Experiment gives unstrained AgBr (rock salt, Fm-3m) a bulk modulus of 40.6 GPa (single crystal, from stiffness constants). GGA-PBEsol predicts that the silver bromide AgBr [#225] (with the lattice vectors of AgCl) has a compression modulus of 97 GPa.
GFN1-xTB (tight binding) gives the indium nitride InN [#216] ((111) in-plane biaxial strain of +3%, no out-of-plane cell relaxation) a wavenumber of the lowest-lying optical phonon at the Brillouin zone centre (negative if imaginary) of 395.2 cm⁻¹.